Calculated properties

At the DFT-PBE level, Ga substituting for Mg in Be3MgO4 (I-42m) (1 in 8) shows a total magnetic moment per cell of 0.996 μB and a largest local spin magnetic moment μ_spin of 0.129 μB.